First-principles data

r²SCAN predicts that Co on Zr's site in HfZrO4 [P-1] (an ordered alloy) has a number of unpaired electrons in the +1 charge state of 2, a number of unpaired electrons in the -1 charge state of 4, a number of unpaired electrons in the -2 charge state of 3, a number of unpaired electrons in the -3 charge state of 2, a μ_Co in the PAW sphere at defect charge state q = +1 of 1.33 μB and a μ_Co in the PAW sphere at defect charge state q = -1 of 3.02 μB.